{"compound": "C16H18Br2N2Zn", "space_group": "P21/m", "method": "r2SCAN+rVV10", "mean Bader basin volume (N) [Å³]": 14.1, "mean Bader basin volume (H) [Å³]": 6.8, "mean Bader basin volume (Zn) [Å³]": 12.6, "mean Bader basin volume (C) [Å³]": 10.4, "mean Bader basin volume (Br) [Å³]": 40.6}